First-principles data

Compound	Space group	Case	Method	Remark	Cell volume per atom [Å^3/atom]
TaVGe2	R-3m, rhombohedral	-	PET-OMat-S (machine-learned potential)	not the ground state	17
CdZn3S2Te2	P-4m2, tetragonal	-0.8% (001) biaxial strain	PBE	-	26